PtF$_{4}$ (100) (Fdd2) deposited on In$_{6}$WO$_{12}$ (0001) (R$\bar{3}$) was studied in r2SCAN+rVV10, where its ideal work of separation equals 0.82 J m⁻², its closest atomic contact across the interface equals 2.00 angstrom and its interface dipole Δ equals 2.40 eV. Pd$_{4}$Se (100) (P$\bar{4}$2$_{1}$c) deposited on SrBiO$_{3}$ (011) (P2$_{1}$/c) was studied in r2SCAN+rVV10 (remark: this method failed a lab check: work of separation), where its ideal work of separation equals 1.52 J m⁻². Mo$_{5}$Si$_{3}$ (110) (I4/mcm) deposited on CdS (110) (F$\bar{4}$3m) was studied in r2SCAN+rVV10 (remark: this method failed a lab check: work of separation), where its ideal work of separation equals 2.01 J m⁻². Within r2SCAN+rVV10, Pnma NiGe(101) on Pm-3m RuAl(110) is found to have an ideal work of separation of 3.63 J m⁻², a closest atomic contact across the interface of 2.36 angstrom and a contact potential difference (CPD) of -0.04 eV. Within r2SCAN+rVV10, Sc$_{2}$O$_{3}$ (110) (Ia$\bar{3}$) deposited on Si$_{3}$Ge (112) (P$\bar{4}$m2) [diamond structure (110)] is found to have an ideal work of separation of 1.17 J m⁻², a closest atomic contact across the interface of 1.69 angstrom and an interface dipole Δ of -2.18 eV. Within r2SCAN+rVV10, Fm-3m VH2(111) on Cmce Bi2TeO6(111) (remark: this method failed a lab check: work of separation) is found to have an ideal work of separation of 1.52 J m⁻². Within r2SCAN+rVV10, the TiC (001)/Re (0001) interface is found to have an ideal work of separation of 3.80 J m⁻², a metal–substrate work of adhesion W$_{a}$ (not exceeding 2σ_metal) of 3.80 J m⁻², an equilibrium contact angle of 79 ° and an equilibrium interfacial distance d$_{0}$ of 1.64 angstrom. P63/mmc PtSb(10-10) on P63/mmc MoSe2(0001) was studied in r2SCAN+rVV10 (remark: this method failed a lab check: work of separation), where its ideal work of separation equals 0.35 J m⁻².